Crystal	Space group	System	Functional	Volume per atom [Å^3/atom]
B3N2As	I-4m2	uniaxial [110] strain of +2.25%	DFT-PBEsol	8.2